{"formula": "dissociation of adsorbed SiF3N(CH3)2 into SiF2N(CH3)2* and F* on Si-terminated t-WSi2(112) (tetragonal)", "xc": "RPBE//rev-vdW-DF2", "remark": "not checked against measurements", "ΔE_rxn (species adsorbed separately) [eV]": -1.06}
{"formula": "the gas-phase reaction Al(CH3)BrCl → Al(CH3)Cl + Br", "xc": "ωB97M-V//PBE0-D3(BJ)", "remark": "not checked against measurements", "ΔH_rxn at 298 K [kJ/mol]": 425.5}
{"formula": "Nb-doped 2H-MoS2 (P63/mmc) with 2% of Mo sites substituted (3.7×10²⁰ cm⁻³)", "case": "layered bulk crystal, periodic neutral dopants, pristine r2SCAN+rVV10 cell, no SOC", "xc": "r²SCAN on r²SCAN+rVV10 geometries", "remark": "the same calculation in HSE06 missed its lab check", "rigid-band optical effective mass of the undoped host along the c axis at the same hole density [m0]": 0.913, "optical mass m*_opt normal to c (undoped host, rigid bands, same hole concentration) [m0]": 0.734}
{"formula": "m-HfO2", "case": "O self-interstitial, charge +2, atom: O with 2 O at 1.47 to 1.51 Å and 2 Hf at 2.27 to 2.60 Å, part of the defect", "xc": "r2SCAN", "O Bader charge q (ground state) [e]": -0.15}